First-principles data

Compound & Symmetry & Case & Method & Remark & Surface energy [J/m²] \\
\hline
ZrHfN2 & P4/mmm & (110) surface, 6.8 Å film & DFT-PBE & doubtful: it includes the strain energy of another functional's geometry & 1.44 \\